Calculated properties

GdGaO3 (space group R3c)
functional: PBEsol
E_form: -2.73 eV/atom

BaAgZn2Ga (space group Imm2), at 2 GPa
functional: PBEsol
mean atomic volume: 21.1 Å^3/atom